KNaLi2Be4Sb3P (Cm) / PBEsol (remark: doubtful: the cell and its end members may not have kept one structure) / energy of mixing ΔE_mix (reference states: KNaLi2Be4P4 and KNaLi2Be4Sb4, both in space group C2/m): 19.32 meV/atom